crystal, space group, case, functional, remark, magnetic moment per atom [μB/atom]
FePtPd3Ni3, "Pmm2, #25", -, DFT-r2SCAN, -, 0.9
VCrPt6, P4/mmm, -1.5% biaxial strain in the (001) plane, BEEF-vdW, -, 0.5
K2BaMnV2O8, "P-3m1, #164", ε_biax = -2% in the (11-20) plane, DFT-HSE06, -, 0.4
ScMnGe, "P4/nmm, #129", -, DFT-PBEsol, -, 0.7
cobalt metaphosphate, "P-31m, #162", -, WC, not the ground state, 0.3
Co3PtPd, "R3m, #160", spins antiparallel between neighbouring (11-20) planes, DFT-r2SCAN, -, 0.0
H2MnO2, "C2/m, #12", -, SCAN, -, 0.0
ErFeC2, Amm2, -, SOGGA11, -, 0.9
FeAlGe, Pnma, -, DFT-r2SCAN, -, 0.3
MnFe5Tl4, "P4/mmm, #123", -, optB86b-vdW+SOC, -, 1.3
RhCo2Ni8, "C2/m, #12", ε_biax = -0.8% in the (010) plane, DFT-r2SCAN, -, 0.9
NiCo2TiO6, "R3, #146", -, r²SCAN-L, -, 0.2